Relaxed structures from a DFT study of the gas-phase protolysis InF3 + H2O2 → In(OOH)F2 + HF

They can include metastable forms and fragments. Learned potentials proposed many of the starting structures.

A free molecule (2 F, 1 H, 1 In and 2 O atoms, singlet), relaxed in ωB97X-D3(BJ):
6
pbc="F F F"
In -0.413 -0.772 0.029
F -1.221 -0.703 -1.723
F 0.173 -2.48 0.695
O -0.258 0.949 1.054
O 0.965 1.107 0.232
H 0.754 1.899 -0.288

The reactants' complex (3 F, 2 H, 1 In and 2 O atoms, singlet), relaxed in ωB97X-D3(BJ):
8
pbc="F F F"
In -0.431 1.036 -0.461
F 0.659 2.42 -1.232
F -1.916 0.21 -1.392
F -0.45 0.868 1.504
O 0.615 -0.972 -0.346
H -0.005 -1.689 -0.567
O 1.018 -1.276 0.992
H 0.51 -0.595 1.501
